{"formula": "S_Si substitutional defect at the (114) symmetric [1-10]-tilt grain boundary in C11b MoSi2", "case": "one solute per 0.81 nm² of boundary area", "xc": "PBEsol", "remark": "not checked against measurements", "solute segregation energy to the energetically preferred site from a substitutional site in bulk MoSi2 (negative if bound) [eV]": -1.05}